Calculated properties

At the hybrid DFT (HSE06) level, SrCuF4 (I4/mcm) shows a calculated E_g^dir of 5.63 eV and a calculated band-gap energy (incl. SOC) of 5.54 eV.